Al3 Cu2 Ir1 (Cmmm, orthorhombic) by PBEsol → formation energy from the elements -0.47 eV/atom
ScNb3Re2 (Cm), Zr substituting for Sc, 1 in 6 by PBE → unit-cell edge length a 9.310 Å, unit-cell edge length b 5.303 Å, unit-cell parameter c 5.476 Å, mean distance between the dopant and its 16 nearest neighbours 3.187 Å, relative change in volume per atom 0.101 %
cristobalite-type boron orthophosphate (I-4, tetragonal), neutral interstitial phosphorus, simulation box of 30 atoms by PBEsol → total spin magnetic moment of the cell 1 μ_B, highest spin moment of any atom 0.355 μ_B
β-gallium(III) nitride, (110) facet, 6.4 Å slab by PBE → E_vac − E_CBM 4.11 eV [measured: GaN (wurtzite, P63mc): electron affinity 4.1 eV (298 K)]
GST-124, neutral tellurium-site vacancy (next to 3 Ge and 3 Sb) in a sheet, simulation box of 28 atoms by r2SCAN (remark: doubtful) → E_vac − E_CBM 4.18 eV
Ni2 S2 Tl1 (I4/mmm, tetragonal), neutral thallium-site vacancy, 25-atom simulation cell, with respect to the elemental phases by PBEsol → E_f 0.50 eV
Al1 Os2 W1 (Fm-3m, cubic) by PBE → unit-cell edge length a 6.162 Å
vanadium(IV) oxide(R), (001) facet, 4.2 Å slab by PBEsol → WF 4.83 eV [measured: VO2 (P21/c): work function 4.81 eV]
Mo1 Se1 Te3 W1 (P21/m, monoclinic), ultrathin sheet, 2L by HSE06@PBE → E_vac − E_CBM 3.59 eV
ε-gallium(II) selenide, ultrathin sheet, 3L by SevenNet-l3i5+D3(BJ) (machine-learned potential) → cleavage energy 0.32 J m-2
Co1 Ge1 Ni1 Si3 (R3m, rhombohedral) by r2SCAN+SOC → D(E) averaged from about 0.2 eV below to about 0.2 eV above EF 0.206 states/eV per atom
In1 N4 Sc1 Y2 (Cm, monoclinic), (010) facet, 8.4 Å slab by PBE → γ_surf 2.00 J m-2
silicon monophosphide, selenium at the phosphorus position (site 3 of 3) in a sheet, 1 in every 18 substituted by AM05 → calculated maximum bandgap in the neighbourhood of the Fermi energy 1.527 eV, calculated highest occupied to lowest unoccupied eigenvalue gap 0.000 eV
As4 Ga3 In2 P1 (I-4m2, tetragonal), (100) facet, 8.2 Å slab by TPSS (remark: doubtful: it includes the strain energy of another functional's geometry) → γ_surf 0.51 J m-2
L10 NiCu (P4/mmm), (101) surface, 12.0 Å film by PBE → WF 4.99 eV
B1 In2 P1 Sb2 (P3m1, trigonal), (11-20) facet, 8.4 Å slab by PBE+D3(BJ) → calculated energy band gap 0.35 eV